HfZrS4 (space group I-4m2), (100) surface, 7.6 Å film by r²SCAN -> mean distance to the closest neighbouring atom 2.442 Å, film thickness (nucleus to nucleus) 6.020 Å, shortest interatomic distance 2.344 Å